{"formula": "TiMoPt2", "sg": "P21/m", "xc": "DFT-r2SCAN", "E_f [eV/atom]": -0.71}
{"formula": "P₄Sr₃W", "sg": "P2₁/c", "xc": "r²SCAN+rVV10", "magnetization M [μ_B/atom]": 0.00}
{"formula": "Ca₂CuFe₂O₇Sr", "sg": "P4/mmm", "xc": "r²SCAN+U", "magnetization M [μ_B/atom]": 0.00}
{"formula": "MoO₄P", "sg": "Cmcm", "xc": "r²SCAN+U", "maximum atomic magnetic moment μ_max [μ_B]": 1.76, "saturation magnetization [T]": 0.00, "ferromagnetic stabilization energy relative to the lowest competing magnetic order [meV per magnetic atom]": -25.8}
{"formula": "Mg3(BO3)N", "sg": "R3m", "case": "no spin", "xc": "r²SCAN+rVV10", "mean atomic volume [Å³/atom]": 9.7}
{"formula": "CoLiO₄Ru", "sg": "Imma", "xc": "DFT-r2SCAN", "maximum atomic magnetic moment μ_max [μ_B]": 2.36, "saturation magnetization [T]": 0.16, "magnitude of the spin polarisation of the Fermi-level density of states [%]": 44}
{"formula": "DyMnCo4", "sg": "P63mc", "xc": "DFT-r2SCAN", "calculated density [g/cm3]": 9.04, "energy above the lowest-energy combination of other phases [meV per atom]": 6, "N(EF) [per eV per atom]": 0.69}
{"formula": "BaIrO₆Ra₂", "sg": "C2/m", "xc": "DFT-r2SCAN", "E_f [eV/atom]": -2.19}
{"formula": "CGaGeO₆", "sg": "P1", "xc": "r²SCAN+rVV10", "maximum atomic magnetic moment μ_max [μ_B]": 0.57, "saturation magnetization [T]": 0.00, "ferromagnetic stabilization energy relative to the lowest competing magnetic order [meV per magnetic atom]": -21}
{"formula": "VTlH", "sg": "Pmm2", "xc": "DFT-r2SCAN", "maximum atomic magnetic moment μ_max [μ_B]": 1.50, "saturation magnetization [T]": 0.00, "magnitude of the spin polarisation of the Fermi-level density of states [%]": 2}
{"formula": "AlN₅Zr₃", "sg": "C2/m", "xc": "DFT-r2SCAN", "calculated density [g/cm3]": 5.36, "energy above the lowest-energy combination of other phases [meV per atom]": 36, "atomisation energy per atom [eV/atom]": 6.69}
{"formula": "Au₅MoP₄", "sg": "P2₁/m", "xc": "r²SCAN+rVV10", "calculated density [g/cm3]": 10.85, "energy above the lowest-energy combination of other phases [meV per atom]": 69, "atomisation energy per atom [eV/atom]": 4.08, "N(EF) [per eV per atom]": 0.24}
{"formula": "titanium dioxide", "sg": "P4₂/nnm", "expt.": "TiO2 (phase not stated): band gap = 3.2 eV (pure)", "xc": "DD-r²SCANH", "calculated E_gap [eV]": 5.97}
{"formula": "FeN₂Ti", "sg": "R-3m", "case": "spin-paired calculation", "xc": "DFT-r2SCAN", "E_f [eV/atom]": -0.90}
{"formula": "HfNa₃O₅Tb", "sg": "P4/nmm", "xc": "DFT-r2SCAN", "E_f [eV/atom]": -2.61}
{"formula": "Y2IrSe5", "sg": "C2/m", "xc": "r²SCAN+rVV10", "mean atomic volume [Å³/atom]": 21.9}
{"formula": "CoZn", "sg": "P4/mmm", "case": "(201) facet", "xc": "DFT-r2SCAN", "vacuum work function [eV]": 4.49}
{"formula": "Fe₃K₂O₄", "sg": "Ibam", "xc": "r²SCAN+U", "bulk modulus K [GPa]": 44}
{"formula": "Cs2CoBr4", "sg": "Pnma", "xc": "DFT-HSE06", "calculated lowest direct bandgap [eV]": 4.24}
{"formula": "MgS₂Si₃", "sg": "R-3m", "xc": "DFT-r2SCAN", "energy above the lowest-energy combination of other phases [meV per atom]": 40, "atomisation energy per atom [eV/atom]": 4.33}
{"formula": "Mn₂Sb₄Zn₃", "sg": "P3m1", "xc": "r²SCAN+rVV10", "E_f [eV/atom]": -0.04}
{"formula": "Bi₂InTe₃", "sg": "P-3m1", "xc": "r²SCAN+rVV10", "E_f [eV/atom]": -0.27}
{"formula": "Sc3HfH8", "sg": "Pm-3m", "case": "(111) surface", "xc": "DFT-r2SCAN", "vacuum work function [eV]": 3.16}
{"formula": "B₃CsF₁₂Mg", "sg": "R-3", "xc": "DFT-HSE06", "calculated lowest direct bandgap [eV]": 9.83}